Computed values

Task: estimate the DFT (PBEsol) result for rhombohedral Ti2IrAl3 intermetallic [R-3m].
Answer: elastic constant C33 324.9 GPa, elastic constant C44 110.8 GPa, Poisson's ratio (Hill average) 0.233, longitudinal speed of sound in a polycrystal 6.605 km/s, transverse speed of sound in a polycrystal 3.897 km/s and elastic Debye temperature 518.8 K

Task: estimate the HISS+SOC result for trigonal ordered In0.75Al0.25As0.5Sb0.5 [P3m1] (under 6 GPa).
Answer: calculated smallest direct gap 0.448 eV

Q: What does DFT (PBEsol) give for rhombohedral LiBa2AgBr6 (lithium barium silver bromide) [R3] (remark: without LO-TO splitting)?
A: The top optical phonon is 232 cm-1.

Task: estimate the r2SCAN meta-GGA result for tetragonal Au2CdSiTe4 [I-42m] (remark: without LO-TO splitting).
Answer: top optical phonon 330 cm-1

Task: estimate the r2SCAN meta-GGA result for monoclinic Ba4PI4Br [C2/m] ((100) biaxial strain, ε = -0.8%).
Answer: volume 45.9 Å³/atom

Task: estimate the DFT-LDA result for tetragonal TaMo3 intermetallic [P4/mmm].
Answer: energy of formation -0.13 eV/atom

Q: What does r2SCAN meta-GGA give for tetragonal Zr2VSi2 (zirconium vanadium silicide) [P4/mbm] (with the lattice vectors of Nb2VSi2)?
A: The calculated band gap is 0.00 eV.

Task: estimate the rVV10 result for skippenite (Bi2Se2Te) [R-3m] (+0.75% biaxial strain in the (0001) plane).
Answer: energy relative to the unstrained cell 0.764 meV/atom and mean in-plane stress, positive in tension 0.513 GPa